{"formula": "W", "sg": "Im-3m", "case": "-2% biaxial strain in the (001) plane", "xc": "spline MEAM (force field)", "strain energy [meV per atom]": 24.27, "mean biaxial stress (tension positive) [GPa]": -12.30}
{"formula": "Li2InSn", "sg": "Fm-3m", "case": "P = 8 GPa", "xc": "DFT-PBEsol", "mean atomic volume [Å3/atom]": 16.4}
{"formula": "WTeSe", "case": "2D sheet", "xc": "DFT-r2SCAN", "⟨dNN⟩ [Å]": 2.598, "distance between the outermost atomic planes [Å]": 3.752, "length of lattice vector a [Å]": 3.434, "unit-cell parameter b [Å]": 5.925, "average distance from the W site to its 6 nearest neighbors [Å]": 2.633}
{"formula": "KLiH2O2", "sg": "Amm2", "case": "at 6 GPa", "xc": "DFT-PBE", "length of lattice vector a [Å]": 3.528, "unit-cell parameter b [Å]": 3.691, "c-axis lattice parameter [Å]": 9.830, "crystal density [g cm⁻³]": 2.077, "⟨dNN⟩ [Å]": 1.344}
{"formula": "CoFe", "sg": "P3m1", "xc": "DFT-PBE", "magnetic moment per atom [Bohr magnetons per atom]": 1.85, "experimental value": "CoFe (phase not stated): saturation moment per atom 2.4 μB (293 K)"}
{"formula": "ordered MoSe0.5S1.5", "case": "2D sheet, uniaxial strain of +0.8% parallel to the shortest primitive vector", "xc": "DFT-PBEsol", "CBM effective mass [m_0]": 0.49}
{"formula": "KNbSe2", "sg": "P63/mmc", "xc": "GW (G0W0@PBE)", "theoretical energy gap [eV]": 0.97}
{"formula": "wurtzite GaAs", "sg": "P63mc", "case": "uniaxial [0001] strain of +1.5%, laterally clamped", "xc": "DFT-PBEsol", "lowest ω_opt(Γ) (< 0 if imaginary) [cm^-1]": 55.48}